{"compound": "beta-Si3N4", "system": "B–B complex (B_Si–B_Si), charge -1, spin 1/2, about Cs symmetry, nucleus: N with 2 B at 1.71 to 1.73 Å and 1 Si at 1.81 Å, with the most spin", "method": "DD-PBE0 on HSE06 geometries", "¹⁴N Fermi contact hyperfine constant [MHz]": 36.8, "dipolar hyperfine coupling T of ¹⁴N (A∥ = A_iso + 2T) [MHz]": 40.0, "¹⁴N nuclear quadrupole coupling constant [MHz]": 3.48, "local spin population from Voronoi analysis [electrons]": 0.823}